Sc4InAlN6 (space group Pm), neutral N vacancy (next to 2 Al, 1 In and 3 Sc), 24-atom cell / r²SCAN-L / computed widest gap near the Fermi level 0.838 eV / computed gap between filled and empty levels 0.000 eV
trigonal InAl2PSb2 (space group P3m1), neutral point defect Al_{P}, 54 atoms per supercell / DFT-PBEsol / density of states within about 0.4 eV of the Fermi level 0.125 states/eV per atom
monoclinic TaMo3Se6Te2 (space group Cm) / HSE06+D3(BJ) / density of states within about 0.4 eV of the Fermi level 0.291 states/eV per atom
trigonal Rb2KAt3 (space group P-3m1), neutral point defect V_{K}, relative to the pure elements, supercell of 24 atoms / DFT-PBEsol / defect formation energy 3.96 eV
orthorhombic Ga3NPAs (space group Imm2), (100) surface plane, 7.4 Å thin film / DFT-HSE06 / electron affinity 4.37 eV
LaCu2O4 (space group I41/a), Cd substituting for Cu, 1 in 8 / DFT-PBEsol / density of states within about 0.4 eV of the Fermi level 0.325 states/eV per atom / spin polarisation near the Fermi level 10.21 % / net spin moment of the cell 2.767 μB / largest spin moment on one atom 0.377 μB
monoclinic Mg2Cd2S3Se (space group Cm), (010) surface plane, 8.2 Å thin film / DFT (LDA) / electron affinity 4.08 eV
rhombohedral BeZn3S2Se2 (space group R3m), (11-20) surface plane, 3.8 Å thin film / SG4 / electron affinity 2.98 eV
tetragonal LaGa6 (space group P4/nbm), (101) surface plane, 4.7 Å thin film / DFT-HSE06 / work function 3.43 eV
trigonal TiSn2S6 (space group P-31m) / rev-vdW-DF2 / volume 21.9 Å³/atom
trigonal Ag4CuIn3 (space group P3m1) / DFT-PBEsol / density of states within about 0.2 eV of the Fermi level 0.309 states/eV per atom
tetragonal TiPdNi2Ge2 (space group P4mm) / r²SCAN-L / density of states within about 0.4 eV of the Fermi level 0.816 states/eV per atom / spin polarisation near the Fermi level -10.15 % / largest spin moment on one atom 0.303 μB
rhombohedral HgZn3S3Se (space group R3m), neutral point defect Se_{S} (site 5 of 6), relative to the pure elements, supercell of 48 atoms / DFT-PBEsol / defect formation energy 0.28 eV
cubic Pd2ZnIn (space group Fm-3m) / DFT (LDA) / density of states within about 0.2 eV of the Fermi level 0.358 states/eV per atom / mean Fermi velocity 9.815 10⁵ m/s
rhombohedral Hf2WCr3 (space group R-3m), neutral point defect V_{Cr}, relative to the pure elements, supercell of 24 atoms / BEEF-vdW (remark: doubtful: it includes the strain energy of another functional's geometry) / defect formation energy 3.49 eV
tetragonal Zr8Cu2FeNi (space group P422) / EAM (force field) / shear modulus (Hill average) 32.74 GPa / Young's modulus (Hill average) 90.04 GPa / highest zone-centre vibration of the computed cell 264.9 cm⁻¹ / energy of mixing from Zr4CuNi and Zr4CuFe in the I422 structure 0.033 meV/atom / Poisson's ratio (Hill average) 0.375 / longitudinal speed of sound in a polycrystal 4.686 km/s
Ir2CoGa4 (space group R-3m), Ru substituting for Ir, 1 in 8 / DFT-r2SCAN / substitution energy 0.71 eV
MgZnSeTe (space group R3m) / PET-MAD-S 1.6 (machine-learned potential) / shear modulus (Hill average) 18.81 GPa / Young's modulus (Hill average) 49.83 GPa / Poisson's ratio (Hill average) 0.324 / longitudinal speed of sound in a polycrystal 4.030 km/s / transverse speed of sound in a polycrystal 2.055 km/s / elastic Debye temperature 226.8 K
C15 TiCo2 / SOGGA11 / density of states within about 0.4 eV of the Fermi level 1.597 states/eV per atom
monoclinic Sr2ZnNAs (space group P2_1/m), (100) surface plane, 6.5 Å thin film / DFT-HSE06 / surface energy 0.58 J/m2
cubic TiCr2 (space group Fd-3m), point defect Y_{Cr}, sublattice concentration 1/16 / BEEF-vdW (remark: doubtful: it includes the strain energy of another functional's geometry) / substitution energy 3.61 eV
rhombohedral Mn2FePd3Ni3 (space group R32) / DFT-PBEsol (remark: not the ground state) / density of states within about 0.4 eV of the Fermi level 1.103 states/eV per atom / spin polarisation near the Fermi level 0.18 % / largest spin moment on one atom 3.374 μB / energy of mixing from FePdNi and MnPdNi in the P-6m2 structure -5.942 meV/atom
Sr2HfSnO6 (space group I4/m) / DFT-r2SCAN / energy of formation -3.14 eV/atom
TaWSe4 (space group Pmma), sheet, 1 layer / HISS / computed band gap 0.00 eV